DFT results

According to DFT (PBEsol), hexagonal CSi₅ (P6̄m2, No. 187) has an electronic density of states near the Fermi level (within about 0.4 eV) of 0.154 states/eV per atom.